First-principles data

TiNb5Mo6 (space group Immm, orthorhombic), neutral Nb vacancy defect (site 2 of 3), supercell size: 24 atoms, reference: pure elements; r2SCAN meta-GGA; ΔE_f 4.48 eV
MgCu2GeSe4 (100) surface (space group I-42m, tetragonal), thickness t = 5.7 Å; HSE06 hybrid DFT; CBM depth below vacuum 3.28 eV
Sr2IrNiGa4 (space group Pm, monoclinic); DFT (PBEsol); mean atomic volume 20.3 Å^3/atom
Y3Co (001) surface (space group Pnma, orthorhombic), thickness t = 9.3 Å; HSE06 hybrid DFT; theoretical E_g 0.00 eV [measured: bulk Y3Co (Pnma): band gap 0 eV (a metal, no gap)]
InAuCuBi (space group P3m1, trigonal), neutral Au vacancy defect, 36-atom supercell; r2SCAN meta-GGA; density of states within about 0.4 eV of the Fermi energy 0.366 states/eV per atom
Pt4PdCu7 (space group P-3m1); DFT-LDA; density of states within about 0.4 eV of the Fermi energy 0.408 states/eV per atom
CsSrSbBr6 (space group P312, trigonal), neutral Br vacancy defect, supercell size: 27 atoms, reference: pure elements; SOGGA (remark: doubtful: it includes the strain energy of another functional's geometry); ΔE_f 2.66 eV
PbHg4Se5 (100) surface (space group Imm2, orthorhombic), thickness t = 6.6 Å; HSE06 hybrid DFT; theoretical E_g 1.44 eV